Simulation summary

L10 PtCr in P4/mmm was studied in r2SCAN, where its width of the hyperbolic energy window equals 0.00 eV, its chroma C* equals 10, its color coordinate L* equals 80, its a* equals -4, its b* component in CIE L*a*b* color space equals -9 and its lowest plasma energy ħω_p over all polarisations equals 4.80 eV.

Sb₄AsTe₇ in P3̄m1 was studied in r2SCAN, where its width of the hyperbolic energy window equals 0.00 eV, its chroma C* equals 2, its color coordinate L* equals 92, its a* equals -1, its b* component in CIE L*a*b* color space equals -2 and its lowest plasma energy ħω_p over all polarisations equals 1.86 eV.

NiSrAs₂ in Cmcm was studied in r2SCAN+rVV10, where its width of the hyperbolic energy window equals 0.00 eV, its chroma C* equals 8, its color coordinate L* equals 73, its a* equals 2, its b* component in CIE L*a*b* color space equals 8 and its lowest plasma energy ħω_p over all polarisations equals 2.29 eV.

InSc in P4/mmm was studied in r2SCAN, where its width of the hyperbolic energy window equals 0.00 eV, its chroma C* equals 2, its color coordinate L* equals 75, its a* equals -1, its b* component in CIE L*a*b* color space equals -2 and its lowest plasma energy ħω_p over all polarisations equals 3.81 eV.

AlTaB in Cmcm was studied in r2SCAN, where its width of the hyperbolic energy window equals 0.06 eV, its chroma C* equals 6, its color coordinate L* equals 71.1, its a* equals -1, its b* component in CIE L*a*b* color space equals -5 and its lowest plasma energy ħω_p over all polarisations equals 3.03 eV.

Within r2SCAN, Zn₃PtSr₂ in Cm is found to have a width of the hyperbolic energy window of 0.00 eV, a chroma C* of 8, a color coordinate L* of 81, an a* of 1, a b* component in CIE L*a*b* color space of 8 and a lowest plasma energy ħω_p over all polarisations of 2.65 eV.

Within r2SCAN+rVV10, HgPbSe in Cmme is found to have a width of the hyperbolic energy window of 0.00 eV, a chroma C* of 10, a color coordinate L* of 75.5, an a* of 1, a b* component in CIE L*a*b* color space of -10 and a lowest plasma energy ħω_p over all polarisations of 2.23 eV.

Within r2SCAN+rVV10, stannite-type SnHgCu₂Te₄ is found to have a width of the hyperbolic energy window of 0.00 eV, a chroma C* of 2, a color coordinate L* of 64.8, an a* of 1, a b* component in CIE L*a*b* color space of -2 and a solar absorptance of a flat surface of 63 %.

Within r2SCAN, CoYLa₂ in Pnma is found to have a width of the hyperbolic energy window of 0.00 eV, a chroma C* of 2, a color coordinate L* of 82.9, an a* of -1, a b* component in CIE L*a*b* color space of 2 and a lowest plasma energy ħω_p over all polarisations of 1.53 eV.

Within r2SCAN+rVV10, Bi₃Sn₉Ba₄ in P6₃/mmc is found to have a width of the hyperbolic energy window of 0.00 eV, a chroma C* of 2, a color coordinate L* of 82, an a* of 0.00, a b* component in CIE L*a*b* color space of 2 and a lowest plasma energy ħω_p over all polarisations of 2.62 eV.

VTa₂C₃ in C2/m was studied in r2SCAN, where its width of the hyperbolic energy window equals 0.00 eV, its chroma C* equals 8, its color coordinate L* equals 72.5, its a* equals 5, its b* component in CIE L*a*b* color space equals 6 and its lowest plasma energy ħω_p over all polarisations equals 3.11 eV.

Within r2SCAN, Nb₂Te in C2/m is found to have a width of the hyperbolic energy window of 0.00 eV, a chroma C* of 3, a color coordinate L* of 78, an a* of 0.00, a b* component in CIE L*a*b* color space of 3 and a lowest plasma energy ħω_p over all polarisations of 1.26 eV.